First-principles data

Compound  Case  Method  Remark  Change in adsorbate binding energy from the clean surface (positive = weakened, negative = strengthened) [eV]
Ru(EtCp) adsorbed on Ru(10-15) precovered with 11.8 O per nm²  simulation cell of 1.35 nm² in the surface plane  r2SCAN+rVV10//rev-vdW-DF2  the same calculation in rev-vdW-DF2 missed its lab check on clean surfaces; an adsorbate's ring lies on the surface, and has nearly left its metal; the search may have missed a lower arrangement of the layer; it binds differently on the clean surface  1.79